{"formula": "tetragonal InPt₂Ti₂", "sg": "P4/mbm", "xc": "DFT-r2SCAN", "nearest neighbours (Ti–Pt) [Å]": 2.64, "nearest neighbours (Pt–In) [Å]": 2.89}
{"formula": "monoclinic Pd₄Y₃La", "sg": "Pm", "xc": "DFT-r2SCAN", "nearest neighbours (La–Pd) [Å]": 2.90, "nearest neighbours (Y–Pd) [Å]": 2.90, "nearest neighbours (Pd–Pd) [Å]": 2.93}
{"formula": "monoclinic TlNa₂RbI₄", "sg": "P2/m", "xc": "r²SCAN+rVV10", "nearest neighbours (Na–I) [Å]": 3.21, "nearest neighbours (Tl–I) [Å]": 3.51, "nearest neighbours (Rb–I) [Å]": 3.56}
{"formula": "tetragonal CuTlF₄", "sg": "I4/mcm", "xc": "DFT-r2SCAN", "nearest neighbours (Cu–F) [Å]": 1.90, "nearest neighbours (Tl–F) [Å]": 2.45}
{"formula": "DyAg(C2O4)(SO4)·H2O", "sg": "C2/m", "xc": "r²SCAN+rVV10", "nearest neighbours (H–O) [Å]": 0.97, "nearest neighbours (C–O) [Å]": 1.25, "nearest neighbours (S–O) [Å]": 1.46, "nearest neighbours (Ag–O) [Å]": 2.24, "nearest neighbours (Dy–O) [Å]": 2.27}
{"formula": "orthorhombic VIn₂Br₄", "sg": "Pbam", "xc": "r²SCAN+U+rVV10", "nearest neighbours (V–Br) [Å]": 2.63, "nearest neighbours (In–Br) [Å]": 3.15}
{"formula": "cubic ZnRuLa₄", "sg": "F4̄3m", "xc": "DFT-r2SCAN", "nearest neighbours (La–Ru) [Å]": 2.81, "nearest neighbours (Zn–Zn) [Å]": 2.91, "nearest neighbours (La–Zn) [Å]": 3.50}
{"formula": "tetragonal PdRh₃Ca₂As₄", "sg": "P4̄m2", "xc": "DFT-r2SCAN", "nearest neighbours (Rh–As) [Å]": 2.42, "nearest neighbours (Pd–As) [Å]": 2.53, "nearest neighbours (Ca–As) [Å]": 3.21}
{"formula": "triclinic Ba₂PuO₆H", "sg": "P1", "xc": "DFT-r2SCAN", "nearest neighbours (O–H) [Å]": 0.97, "nearest neighbours (Pu–O) [Å]": 1.90, "nearest neighbours (Ba–O) [Å]": 2.61}
{"formula": "triclinic NiCeNa₂F₈", "sg": "P1̄", "xc": "r²SCAN+U", "nearest neighbours (Ni–F) [Å]": 1.96, "nearest neighbours (Ce–F) [Å]": 2.16, "nearest neighbours (Na–F) [Å]": 2.26}
{"formula": "PON", "sg": "Cc", "xc": "DFT-r2SCAN", "nearest neighbours (P–N) [Å]": 1.56, "nearest neighbours (P–O) [Å]": 1.60}
{"formula": "tetragonal Y₃Se₄", "sg": "I4/mmm", "xc": "r²SCAN+rVV10", "nearest neighbours (Y–Se) [Å]": 2.83}
{"formula": "triclinic V₄Zn₂O₉", "sg": "P1̄", "xc": "r²SCAN+U", "nearest neighbours (V–O) [Å]": 1.74, "nearest neighbours (Zn–O) [Å]": 2.00}
{"formula": "Li4Ni3Cr3Te2O16", "sg": "Cm", "xc": "r²SCAN+U", "nearest neighbours (Li–O) [Å]": 1.77, "nearest neighbours (Cr–O) [Å]": 1.88, "nearest neighbours (Te–O) [Å]": 1.90, "nearest neighbours (Ni–O) [Å]": 1.93}
{"formula": "rhombohedral TiSc₃Na₃S₈", "sg": "R3̄m", "xc": "DFT-r2SCAN", "nearest neighbours (Ti–S) [Å]": 2.47, "nearest neighbours (Sc–S) [Å]": 2.58, "nearest neighbours (Na–S) [Å]": 2.84}
{"formula": "C11b PdZr₂", "xc": "DFT-r2SCAN", "nearest neighbours (Zr–Pd) [Å]": 2.90}
{"formula": "monoclinic Fe₆OF₁₁", "sg": "Cm", "xc": "r²SCAN+U", "nearest neighbours (Fe–O) [Å]": 1.82, "nearest neighbours (Fe–F) [Å]": 1.98}
{"formula": "tetragonal Mn(VO)₂(PO₄)₂·4H₂O", "sg": "I4/m", "xc": "r²SCAN+U", "nearest neighbours (H–O) [Å]": 0.98, "nearest neighbours (P–O) [Å]": 1.54, "nearest neighbours (V–O) [Å]": 1.61, "nearest neighbours (Mn–O) [Å]": 2.14}
{"formula": "hexagonal WNb₃S₆", "sg": "P6₃22", "xc": "DFT-r2SCAN", "nearest neighbours (W–S) [Å]": 2.42, "nearest neighbours (Nb–S) [Å]": 2.48}
{"formula": "monoclinic TiK₃Cl₆", "sg": "P2₁/c", "xc": "r²SCAN+U+rVV10", "nearest neighbours (Ti–Cl) [Å]": 2.38, "nearest neighbours (K–Cl) [Å]": 2.98}
{"formula": "monoclinic PaLiSe₃", "sg": "C2/c", "xc": "r²SCAN+rVV10", "nearest neighbours (Li–Se) [Å]": 2.69, "nearest neighbours (Pa–Se) [Å]": 2.72}
{"formula": "orthorhombic Pt₂RhMn", "sg": "Cmmm", "xc": "DFT-r2SCAN", "nearest neighbours (Mn–Pt) [Å]": 2.74, "nearest neighbours (Rh–Pt) [Å]": 2.74}
{"formula": "monoclinic ZrCr₂Se₄", "sg": "C2/m", "xc": "DFT-r2SCAN", "nearest neighbours (Cr–Se) [Å]": 2.53, "nearest neighbours (Zr–Se) [Å]": 2.68}
{"formula": "LaNiSb3", "sg": "Pbcm", "xc": "DFT-r2SCAN", "nearest neighbours (Ni–Sb) [Å]": 2.55, "nearest neighbours (Sb–Sb) [Å]": 3.05, "nearest neighbours (La–Sb) [Å]": 3.28}